Within r²SCAN, Cs3IO5 in Cmcm is found to have a minimum I–O interatomic distance of 1.83 Å and a minimum Cs–O interatomic distance of 2.94 Å.